{"compound": "the reaction cyclo[CH(SiCl3)CHCHCHCH]* → cyclo[CH(SiCl2)CHCHCHCH]* + Cl* on Si-terminated IrSi(011) (axes b < a < c)", "method": "RPBE//rev-vdW-DF2", "remark": "the barrier may be too low, as DFT didn't follow the whole path", "barrier height from the adsorbed reactant to the transition state [eV]": 1.94, "TS energy vs. gas-phase reactant [eV]": 1.43}
{"compound": "gaseous SbOF2⁻", "system": "singlet, anion of: difluorooxoantimony", "method": "ωB97X-D3(BJ)", "Sb–O distance [Å]": 1.817, "center-to-ligand Sb-F separation [Å]": 1.977, "θ(F–Sb–F) [degrees]": 92, "∠F–Sb–O [degrees]": 103}
{"compound": "*CH3OH → *CH3O + *H on CoSi2(111) (Si-terminated)", "method": "rev-vdW-DF2", "remark": "not checked against measurements", "surface reaction energy ΔE, each adsorbate in its own cell [eV]": -0.66}
{"compound": "gaseous GeHI", "system": "name: iodogermylene", "method": "ωB97M-V//ωB97X-D3(BJ)", "IE_v [eV]": 9.04}
{"compound": "I atom loss from gaseous FeI2(CO)4 to form FeI(CO)4", "method": "PBE0-D3(BJ)//ωB97X-D3(BJ)", "remark": "not checked against measurements", "bond dissociation energy D_0 [eV]": 1.58}
{"compound": "NiAl(110) surface carrying 17.3 adsorbed chlorine atoms per nm², with no adsorbates beforehand", "system": "reaction 1/2 Cl2(g) → Cl(surface), 0.92 nm² cell", "method": "RPBE//r²SCAN+rVV10", "remark": "r2SCAN+rVV10 missed its lab check; a rebuilt layer, which a real surface needn't reach", "integral reaction energy at this coverage, averaged from zero coverage [eV]": -1.41, "mean reaction energy between 13.0 nm⁻² and this coverage [eV]": -1.15}
{"compound": "amorphous SiO2 with a surface OH density of 4.1 nm⁻²", "system": "loss peak (mostly the O-H stretch of OH bonded to Si; the higher in wavenumber of 2 such) in the infrared difference spectrum (after less before, reacting groups only, field normal to the surface, 20 cm-1 line width) of the step O-H* + SiPh(OMe)3 → O-SiPh(OMe)2* + MeOH, 1.5 nm² cell", "method": "r²SCAN+rVV10", "remark": "not checked against measurements; one small patch, and a learned potential made the glass; the product may have lower forms", "loss of infrared intensity per cell, expressed as that of a single line of equal height [km/mol]": 60}
{"compound": "non-crystalline In–Ga–Zn oxide with [In]:[Ga]:[Zn] = 1:3:2", "system": "O atom (bonded to 1 In and 2 Ga; 1.63 Å from the defect) at an O vacancy holding two H (charge +2; as one H on metal and a hydroxyl; the missing O was bonded to 2 In and 1 Ga; nearest metals Ga at 1.9 Å, In at 2.1 Å, In at 2.2 Å, Ga at 3.2 Å and Ga at 3.2 Å)", "method": "DFT-r2SCAN", "remark": "such values missed their lab check; a learned potential made the glass", "oxygen-17 quadrupolar coupling C_Q [MHz]": 3.90, "quadrupolar asymmetry": 0.75}
{"compound": "low-density amorphous structure of InGaZnO4 at 4.75 grams per cubic centimetre", "system": "O atom (bonded to 1 In, 1 Ga and 1 Zn; 3.70 Å from the defect) at an O vacancy holding two H (charge +2; as one H on metal and a hydroxyl; the missing O was bonded to 2 In and 1 Ga; nearest metals Ga at 1.7 Å, In at 2.0 Å, In at 2.4 Å, Ga at 3.3 Å and Zn at 3.8 Å)", "method": "HSE06 on r²SCAN geometries", "remark": "such values missed their lab check; a learned potential made the glass", "oxygen-17 quadrupolar coupling C_Q [MHz]": 5.97}
{"compound": "one W atom on free-standing monolayer 1T-PtSe2 with one Se vacancy in the upper face", "method": "rev-vdW-DF2 on r²SCAN+rVV10 geometries", "remark": "not checked against measurements; may not be converged; assumes that the spin changes freely; a lower state that displaces an atom of the sheet isn't counted", "cross-layer diffusion barrier from the global-minimum site [eV]": 3.03}
{"compound": "Ge(111):H", "system": "neutral Sn atom on Ge's site, 1.25 nm² cell", "method": "RPBE//r²SCAN+rVV10", "remark": "r2SCAN+rVV10 missed its lab check", "segregation energy from the eighth atomic layer to the top atomic layer (negative if favourable) [eV]": 0.08, "segregation energy from the eighth atomic layer to the second atomic layer (negative if favourable) [eV]": -0.02, "segregation energy from the eighth atomic layer to the third atomic layer (negative if favourable) [eV]": -0.04, "segregation energy from the eighth atomic layer to the fourth atomic layer (negative if favourable) [eV]": -0.01}
{"compound": "the gas-phase dissociative electron attachment e⁻ + CoClBr2 → CoBr2⁻ + Cl", "method": "ωB97M-V//ωB97X-D3(BJ)", "remark": "not checked against measurements", "thermochemical threshold at 0 K [eV]": -1.02}
{"compound": "cubic Nb", "space_group": "Im-3m, No. 229", "system": "substitutional Pb atom (Pb_{Nb})", "method": "LAK + defect scattering theory", "specific residual resistivity (dilute limit) [μΩ cm per at.%]": 6.37}
{"compound": "LiTaO3 (space group R3c), 180° domain boundary on (10-10)", "system": "the X wall, at +2% biaxial strain across the polar axis", "method": "DFT-r2SCAN", "remark": "not checked against measurements", "domain wall energy [mJ/m²]": 80.9, "domain-wall migration barrier per unit area [mJ/m²]": 8.9, "polarization jump across the domain wall [μC cm⁻²]": 114.5}
{"compound": "Σ7 (321)[-111] symmetric tilt grain boundary in fcc Cu", "method": "LAK + Landauer transport", "remark": "the same calculation in r2SCAN missed its lab check", "resistance-area product [fΩ m²]": 0.163, "average electron reflection coefficient [%]": 15.7, "areal Landauer conductance [×10¹⁵ S/m²]": 0.9625}
{"compound": "gaseous NiCl2", "system": "10 Pa in 100 Pa of N2", "method": "unimolecular rate theory on r²SCAN-D4//PBE0-D3(BJ)", "remark": "the same calculation in ωB97M-V missed its lab check on main-group rates; the vapour is mostly oligomers, which may decompose faster; faster routes may be missing", "log k upper limit (base 10, k in s⁻¹), total one-step unimolecular decomposition via the monomer, 100 °C": -49.0, "log k upper limit (base 10, k in s⁻¹), total one-step unimolecular decomposition via the monomer, 200 °C": -35.1, "log k upper limit (base 10, k in s⁻¹), total one-step unimolecular decomposition via the monomer, 300 °C": -26.2, "log k upper limit (base 10, k in s⁻¹), total one-step unimolecular decomposition via the monomer, 400 °C": -20.6}
{"compound": "interstitial H in a stack of monoclinic ZrO2(010) between TiN(001) electrodes", "system": "3.6 Å inside the electrode from interface 2, 9.2×10¹³ per cm²", "method": "DFT-HSE06", "remark": "one site in one model; only its sign was checked against measurements", "shift in electron barrier height (positive if the EWF increases) [eV]": 0.03}
{"compound": "the reaction AlH2(dmap)* → AlH2* + dmap* on Al-terminated θ-CuAl2(001)", "system": "dmap: 1-dimethylamino-2-propoxide", "method": "rev-vdW-DF2", "remark": "DFT didn't follow the whole path", "Al-O bond length in the transition state (breaking bond) [Å]": 2.69, "magnitude of the imaginary frequency at the transition state in the rigid-slab approximation [cm^-1]": 148, "zero-point energy contribution to the forward activation barrier [eV]": -0.06}
{"compound": "HfCl4 adsorbed on Si(100)-(2×1), with one NH2 and one H on each dimer, and every NH2 on the same side of the row", "system": "coverage 0.85 per nm², intact", "method": "r²SCAN+rVV10", "remark": "not checked against measurements", "adsorption energy (negative if bound) [eV]": -1.83}
{"compound": "Ar–Nb pair (neutral atoms, isolated)", "system": "lowest electronic state found, positive if the Nb end is positive", "method": "scalar-relativistic r²SCAN", "dipole moment at R = 0.25 Å [D]": 1.03, "dipole moment at R = 0.3 Å [D]": -0.21, "dipole moment at R = 0.35 Å [D]": -0.17, "dipole moment at R = 0.4 Å [D]": -0.67, "dipole moment at R = 0.45 Å [D]": -0.68, "dipole moment at R = 0.5 Å [D]": 0.14}
{"compound": "the aqueous cleavage of the Ge-O bond of GeH2(SiH3)-OH (a cluster model of SiGe) by acid hydrolysis with H3O⁺", "system": "3 further explicit waters, etchant at 1 mol/L, associative path", "method": "r²SCAN-D4/SMD//B3LYP-D4", "remark": "this method missed its lab check; the change with temperature is unreliable", "log10 of the per-bond transition state theory rate in s⁻¹ at 80 °C in 1 M etchant": 6.8, "log10 of the per-bond transition state theory rate in s⁻¹ at 160 °C in 1 M etchant": 6.4}
{"compound": "1H-CaAlSi", "system": "r2SCAN structure", "method": "PBEsol + Boltzmann transport with a constant relaxation time", "remark": "the same calculation in r2SCAN missed its lab check on Hall coefficients for a constant mean free path; the mean Hall coefficient's sign depends on the scattering that is assumed", "ordinary low-field Hall coefficient RH for B ∥ a at 295 K (negative for electrons) [×10⁻¹⁰ m³/C]": 0.402, "ordinary Hall coefficient R0 in the low-field limit (T = 295 K, H ∥ c, negative for electrons) [×10⁻¹⁰ m³/C]": -0.266, "direction-averaged ordinary low-field Hall coefficient RH at 295 K (negative for electrons) [×10⁻¹⁰ m³/C]": 0.179}
{"compound": "(0001) surface of cobalt carrying 1.2 I per nm² on the terrace", "system": "etch step *CoI + *I → CoI2(g) (the Co is an adatom, and takes I from the terrace), 0.84 nm² cell", "method": "rev-vdW-DF2//r²SCAN+rVV10", "remark": "not checked against measurements", "energy of reaction to the adsorbed products, desorption energy not included [eV]": 0.04, "reaction energy with the product kept adsorbed in its lowest-energy geometry found [eV]": -0.12}
{"compound": "layered hexagonal (held flat) Ga0.75Sc0.25N with B on 16.7% of the cation sites", "system": "stress-free, one quasi-random Ga28Sc12B8N48 cell", "method": "HSE06 on r²SCAN+rVV10 geometries", "remark": "not checked against measurements", "ΔE relative to wurtzite [meV per formula unit]": 221.8}
{"compound": "amorphous Ga-Zn oxide (Ga:Zn = 1:1)", "system": "Ga atom (with a share of the trapped electrons; neighbours O at 1.84, 1.85 and 1.98 Å; nearest metal Ga at 2.51 Å; 1.45 Å from the defect) at an O vacancy (charge 0; the missing O was bonded to 2 Ga and 2 Zn; nearest metals Ga at 1.4 Å, Ga at 1.6 Å, Zn at 2.3 Å, Zn at 2.8 Å and Zn at 2.9 Å)", "method": "HSE06 on r²SCAN geometries", "remark": "such values missed their lab check; a learned potential made the glass", "⁷¹Ga QCC (C_Q) [MHz]": 20.4, "quadrupolar asymmetry": 0.59}
{"compound": "gaseous ScH2(OH)", "system": "name: dihydrido(hydroxo)scandium", "method": "ωB97X-D3(BJ)", "q_Hirshfeld(Sc) [e]": 0.73, "Hirshfeld charge per terminal H on the central Sc atom [e]": -0.24, "net Hirshfeld charge of the hydroxide ligand [e]": -0.24}
{"compound": "one Y atom on substrate-free monolayer 1H-WS2 with a W-centred vacancy including three of its first-shell S atoms (cut from the top face)", "system": "at its deepest site", "method": "r²SCAN+rVV10", "Δz from the sheet mid-plane (positive upward) [Å]": 0.53, "Bader effective charge of Y, positive for electron loss [e]": 1.64, "μ_Y (Hirshfeld) [μB]": 0.08, "N↑ − N↓ [μB]": 1, "shortest Y–S interatomic distance [Å]": 2.73, "shortest Y–W interatomic distance [Å]": 3.20}
{"compound": "amorphous form of In2O3", "system": "In atom (bonded to 5 O; 3.95 Å from the defect) at an O vacancy holding one H (charge -1; as H on metal; the missing O was bonded to 3 In; nearest metals In at 1.8 Å, In at 1.9 Å, In at 2.2 Å, In at 3.5 Å and In at 3.5 Å)", "method": "LAK on r²SCAN geometries", "remark": "such values missed their lab check, which had only other elements; a learned potential made the glass; it may ionize in a larger cell; metals trap two of the electrons, and in HSE06 such forms are almost never as stable as charge +1", "quadrupole coupling constant C_Q of ¹¹⁵In [MHz]": 224}
{"compound": "Al-substituted wurtzite Ga0.75Sc0.25N (25% cation-site substitution)", "system": "stress-free, one quasi-random Ga24Sc12Al12N48 cell, uniform polarization reversal through the layered hexagonal structure", "method": "DFT-PBEsol", "half of the polarisation reversal 2P_s along the c-axis [μC cm⁻²]": 120.2}
{"compound": "diamond (C)", "system": "vacancy–N complex (V_{C}–N_{C}), in its lowest form at each charge", "method": "DFT-r2SCAN", "relaxation volume of the defect with charge 0 [Å^3]": 0.1, "lower bound over defect orientations of the formation energy change per unit tensile biaxial strain in the (001) plane, defect charge 0 [meV/%]": -51, "maximum dE_f/dε over defect orientations for biaxial tensile strain in the (001) plane, charge state 0 [meV/%]": 14, "rate of change of the formation energy with uniaxial-stress tensile strain along [110], q = 0, lowest value over orientations [meV/%]": -45, "rate of change of the formation energy with uniaxial-stress tensile strain along [110], q = 0, highest value over orientations [meV/%]": 56}
{"compound": "Cu2O(100) (native Cu oxide model, 5.6 bridging OH/nm²) vs. a-SiO2 (4.1 OH/nm²)", "system": "initial uptake of HfCl4 after the inhibitor aniline (100 Pa; a layer with a one-molecule gap in each cell wherever it stays), precursor at 10 Pa", "method": "transition-state theory on r²SCAN+rVV10 (no better than guessing on published processes)", "remark": "this method missed its lab check on sticking probabilities; first steps on ideal surfaces, not a film's selectivity; one patch of a glass that a learned potential made; the slab has a lower form; this approach missed its lab check on selectivity; uptake on oxidised Cu may be too low", "lg of the uptake rate on surface-oxidised Cu relative to that on SiO2, at 150 °C": 0.0, "lg of the uptake rate on surface-oxidised Cu relative to that on SiO2, at 250 °C": 0.0, "lg of the uptake rate on surface-oxidised Cu relative to that on SiO2, at 350 °C": -0.1}
{"compound": "F–Mn pair (neutral atoms, isolated)", "system": "lowest electronic state found", "method": "scalar-relativistic r²SCAN", "HOMO level at 0.4 Å separation [eV]": -4.65, "HOMO level at 0.45 Å separation [eV]": -4.54, "HOMO level at 0.5 Å separation [eV]": -4.38, "HOMO level at 0.6 Å separation [eV]": -3.67, "HOMO level at 0.7 Å separation [eV]": -3.53, "HOMO level at 0.8 Å separation [eV]": -3.98}